HSE run on ordered In0.4Al0.2Ga0.4As0.8Sb0.2 (space group Cm) finished: mixing energy relative to In2Ga3As4Sb and In2Al3As4Sb in the Imm2 structure = -1.965 meV atom⁻¹